tetragonal TaNb2Ge (space group I-4)
functional: r2SCAN
mean atoms-in-molecules (AIM) charge on Ta: 0.33 e
mean atoms-in-molecules (AIM) charge on Nb: 0.56 e
mean atoms-in-molecules (AIM) charge on Ge: -1.45 e

rhombohedral Ce5Fe2B6 (space group R-3m)
functional: r2SCAN
cell volume per atom: 15.6 Å³ per atom